Compound	Symmetry	Case	Method	Result	observed
Fe3Co7	P4/mmm	(110) surface	DFT-r2SCAN	work function 4.9 eV	-
Fe-Co-Ga compound FeCo$_{3}$Ga$_{4}$	Im-3m	-	OFR2	density 9.28 g/cm³; states at Fermi level 0.26 per eV per atom	-
Zr-Fe-Sn compound ZrFe$_{6}$Sn$_{6}$	P6/mmm	(0001) surface	DFT-r2SCAN	work function 4.8 eV	-
C54 titanium digermanide	Fddd	-	DFT-r2SCAN	shear modulus 92 GPa; Young's modulus 221 GPa	-
La-Ni-Rh compound La$_{4}$Ni$_{3}$Rh	Pmm2	-	DFT-r2SCAN	density 7.54 g/cm³; energy above competing phases 6 meV/atom; cohesive energy 4.79 eV/atom; states at Fermi level 0.70 per eV per atom	-
manganese aluminum germanide Mn$_{3}$Al$_{2}$Ge	Cmmm	-	DFT-r2SCAN	largest atomic moment 3.24 μB; magnetisation 0.00 T; size of the spin polarisation at Fermi level 0.00 %; lead of parallel spins over the best other order -74 meV per magnetic atom	-
Fe3Co	P4/mmm	(211) surface	DFT-r2SCAN	work function 4.3 eV	-
Mg-Ru-Sn compound MgRuSn$_{4}$	I4/mcm	-	r2SCAN+rVV10	energy of formation -0.2 eV/atom	-
sodium oxalate (100) surface	P2$_{1}$/c	-	DFT-r2SCAN	surface energy 0.3 J/m2	-
NdIr3Ga2	P6/mmm	-	DFT-r2SCAN	energy of formation -0.7 eV/atom	-
manganese chromium oxide MnCr$_{2}$O$_{8}$	P-3	(0001) surface	r2SCAN+rVV10	ionization energy 9.0 eV	-
rhenium aluminum germanide ReAlGe	P4/nmm	-	DFT-HSE06	calculated least direct gap 1.38 eV	-
barium vanadium oxide BaV$_{3}$O$_{8}$	P2$_{1}$/m	-	DFT-HSE06	energy of formation -2.7 eV/atom	-
AlC$_{3}$V$_{4}$ MAX phase	-	-	DFT-r2SCAN	net moment 0.0 μB/atom	-
MnO$_{6}$RbWY	P2$_{1}$	-	r2SCAN+U	energy of formation -2.7 eV/atom	-
platinum tin phosphide Pt$_{5}$SnP	P4/mmm	-	DFT-r2SCAN	density 16.80 g/cm³; cohesive energy 5.42 eV/atom; states at Fermi level 0.331 per eV per atom	-
palmierite-type barium orthovanadate (10-11) surface	-	-	r2SCAN+rVV10	surface energy 0.8 J/m2	-
wurtzite-kesterite copper zinc silicon sulfide	-	-	DFT-r2SCAN	density 4.04 g/cm³; energy above competing phases -17 meV/atom; cohesive energy 3.90 eV/atom	Cu2ZnSiS4 (α, orthorhombic): density = 3.964 g/cm³ (X-ray density)
thallium indium disulfide-III	-	-	DFT-r2SCAN	density 6.59 g/cm³; energy above competing phases -21 meV/atom; cohesive energy 3.30 eV/atom	-
hafnium titanium carbide Hf$_{2}$TiC$_{3}$	P-3m1	-	r2SCAN+DMFT at 600 K with a fixed double counting, paramagnetic	paramagnet's gap by DMFT 0.0 eV; mass enhancement by DMFT 1.02; electronic heat capacity coefficient γ by DMFT, per formula unit 1.8 mJ/(mol K²); largest instantaneous local moment along one axis by DMFT 1.45 μB; paramagnet's largest lasting local moment along one axis by DMFT 0.06 μB	-
double perovskite Ba$_{2}$MoO$_{6}$Zn (111) surface	-	-	DFT-r2SCAN	surface energy 0.9 J/m2	-
Al$_{2}$S$_{2}$Se$_{2}$Zn	C2	-	DFT-HSE06	calculated band gap 3.5 eV	-
MgZr2O5	Cmcm	(100) surface	DFT-r2SCAN	surface energy 1.0 J/m2	-
lithium palladium hydride Li$_{3}$Pd$_{2}$H$_{4}$	C2/m	-	DFT-r2SCAN	bulk modulus 47 GPa	-